DFT results

| crystal | symmetry | functional | remark | energy to give off solid SiO2 [eV per formula unit of SiO₂] |
|---|---|---|---|---|
| Ra2SiO4 | P-3m1 | r2SCAN | the crystal is unstable | 1.03 |